Calculated properties

| Compound | Space group | Theory | Result |
|---|---|---|---|
| tungsten diarsenide | C2/m, #12 | r2SCAN+rVV10 | volume 16.9 Å³ per atom |
| Cs2 I6 P1 Tl1 | Fm-3m, #225 | r2SCAN | energy of formation -0.88 eV per atom |
| Cu1 F6 K2 Mn1 | Cmc21, #36 | r2SCAN+U | largest atomic moment 4.09 μB; magnetisation 0.34 T; lead of parallel spins over the best other order -93.6 meV per magnetic atom |
| Na1 O3 V2 | P1, #1 | r2SCAN+U | largest atomic moment 1.88 μB; magnetisation 0.00 T; lead of parallel spins over the best other order -121.9 meV per magnetic atom |